Computed values

| Formula | System | Method | r_V–Cl (bond cleaved in the reaction) [Å] | V–Cl Mayer BO (bond cleaved in the reaction) | r_Al–H (bond cleaved in the reaction) [Å] | Al–H Mayer BO (bond cleaved in the reaction) | r(V–H) for the bond made in the reaction [Å] | Vanadium-hydrogen bond order from Mayer analysis for the bond that the reaction forms |
|---|---|---|---|---|---|---|---|---|
| intermediate species in the vapor-phase ligand exchange of VOCl3 with AlH(CH3)2 producing VH(O)Cl2 and Al(CH3)2Cl | singlet state, off-pathway, with both old and new bonds present | ωB97X-D3(BJ) | 2.39 | 0.63 | 1.75 | 0.32 | 1.69 | 0.62 |